When orthorhombic Cr$_3$Ir$_5$ in Amm2 is calculated with DFT-r2SCAN, the D(E$_F$) is 0.61 per eV per atom. We ran DFT-r2SCAN on Y3Fe7B2 in P63/mmc and found that its D(E$_F$) is 0.42 per eV per atom. We ran DFT-r2SCAN on tetragonal Y$_3$Cu$_2$Au in P4/mmm and found that its D(E$_F$) is 0.53 per eV per atom. When orthorhombic Hf$_3$SnC in Cmcm is calculated with DFT-r2SCAN, the D(E$_F$) is 0.41 per eV per atom. When hexagonal NbRuGa in P$\bar{6}$2m is calculated with DFT-r2SCAN, the D(E$_F$) is 0.44 per eV per atom. When tetragonal Ti$_2$Co$_2$Pd in P4/mbm is calculated with DFT-r2SCAN, the D(E$_F$) is 0.52 per eV per atom. We ran DFT-r2SCAN on V2CuSb3 in P-4m2 and found that its D(E$_F$) is 0.23 per eV per atom. When hexagonal Hf$_4$CuInN$_2$ in P$\bar{6}$m2 is calculated with DFT-r2SCAN, the D(E$_F$) is 0.40 per eV per atom. We ran DFT-r2SCAN on orthorhombic ZrTi$_5$Ni$_6$ in Cmmm and found that its D(E$_F$) is 0.72 per eV per atom. We ran DFT-r2SCAN on tetragonal WRh$_5$Zn$_4$ in P4/mmm and found that its D(E$_F$) is 0.52 per eV per atom. We ran DFT-r2SCAN on tetragonal La$_2$Pd$_4$CuSb$_3$ in P$\bar{4}$m2 and found that its D(E$_F$) is 0.34 per eV per atom. When tetragonal Sc$_4$BSeS$_2$ in I$\bar{4}$m2 is calculated with DFT-r2SCAN, the D(E$_F$) is 0.25 per eV per atom.